Calculated properties

hybrid DFT (HSE06) run on Mn3Si4 (I4/mmm) finished: net magnetization = 0.1 μB/atom
DFT (r2SCAN) run on La4CaTe5 (I4/m), neutral C in an interstitial position, 30-atom cell finished: displacement d_max of the most displaced host atom = 0.384 angstrom
PET-MAD-S 1.6 (machine-learned potential) run on Y2Sc5N7 (C2/m), (100) surface, 10.2 Å film finished: surface energy γ = 1.5 J/m²
HISS run on Zr4InGeN2 (P-6m2), (11-20) surface, 8.1 Å film finished: density of states within about 0.2 eV of the Fermi energy = 0.374 states/eV per atom
r2SCAN+D3(BJ) run on V2Pt2SSe7 (Pm), neutral S-on-Se antisite (site 7 of 7), 24-atom cell, from the pure elements finished: formation enthalpy = -0.1 eV
hybrid DFT (HSE06) run on MoW3S3Te5 (P1), P substitutional on S (site 3 of 3), 1 in 6 (remark: doubtful: it includes the strain energy of another functional's geometry) finished: energy of substitution = 1.4 eV
PBEsol+SOC run on CeH2P2O6, Ta substitutional on Ce in a sheet, 1 in 4 (remark: doubtful: the moment doesn't fit the electron count, so bands are partly filled on this k-mesh) finished: net magnetic moment of the simulation cell (spin only) = 0.788 μ_B, maximum site-projected spin moment = 0.269 μ_B, magnitude of the largest atomic orbital magnetic moment = 0.276 μ_B
r2SCAN+rVV10 run on SnGe6Se3Te4 (Cm), neutral Te vacancy (site 1 of 4), 42-atom cell finished: average outward displacement of the defect's nearest neighbors = -0.327 angstrom, displacement d_max of the most displaced host atom = 0.689 angstrom
HSE06+D3(BJ) run on Mo4WS4Se6 (Cm), free-standing 2D crystal, 1 layer (remark: doubtful) finished: electron affinity χ = 4.0 eV
HISS run on UPS (P4/nmm) finished: maximum site-projected spin moment = 1.852 μ_B; vs observed: ordered moment 1.6 μB (ZrSiS type, for U)
r2SCAN+SOC run on AgAu9Mg2 (P4/mmm) finished: density of states within about 0.4 eV of the Fermi energy = 0.296 states/eV per atom
MACE-MPA-0 (machine-learned potential) run on Ga3Ni2Ca2 (C2/m) finished: frequency of the lowest Γ-point optical mode (negative values denote imaginary frequencies) = 87.67 cm⁻¹